First-principles data

| compound | space group | case | theory | remark | result |
|---|---|---|---|---|---|
| GaAl₆Sb₄As₃ | R3m, no. 160 | - | DFT (LDA) | - | calculated band gap Eg 0.30 eV |
| hcp cadmium | P6₃/mmc, no. 194 | -2.25% uniaxial deformation along [112̄0] | MACE-MPA-0 (machine-learned potential) | - | lowest q = 0 optical phonon frequency ν_opt (minus sign if imaginary) 28.87 cm⁻¹ |
| Fe₄Co₅ | I4/mmm, no. 139 | - | DFT-PBEsol | - | lowest q = 0 optical phonon frequency ν_opt (minus sign if imaginary) 157.9 cm⁻¹ |
| Al₄P₃As | R3m, no. 160 | -0.5% (0001) biaxial strain | OFR2 | - | cell volume per atom 20.8 Å³/atom |
| PdNi₂Ga | P4/mmm, no. 123 | +0.8% (110) biaxial strain | DFT-HSE06 | doubtful: it relaxed to a cell whose proportions differ from the given one's by over 8% | lowest q = 0 optical phonon frequency ν_opt (minus sign if imaginary) 105.7 cm⁻¹ |
| TiV₄W | F4̄3m, no. 216 | +2% (001) biaxial strain | HSEsol | - | cell volume per atom 13.9 Å³/atom |
| In₆P₂AsSb₃ | P3m1, no. 156 | - | PET-OMat-S (machine-learned potential) | - | lowest q = 0 optical phonon frequency ν_opt (minus sign if imaginary) 22.96 cm⁻¹; isotropic average of the lattice thermal conductivity tensor at 300 K 5.344 W m⁻¹ K⁻¹; basal-plane (⊥ c) lattice thermal conductivity at T = 300 K 5.707 W m⁻¹ K⁻¹; phonon thermal conductivity along the c-axis at 300 K 4.618 W m⁻¹ K⁻¹; isotopically pure lattice thermal conductivity κ_pure at 300 K, averaged over x, y and z 5.357 W m⁻¹ K⁻¹ |
| YCoP₂ | I4̄m2, no. 119 | - | PET-OMat-S (machine-learned potential) | without LO-TO splitting | highest Γ-point phonon frequency 392 cm⁻¹ |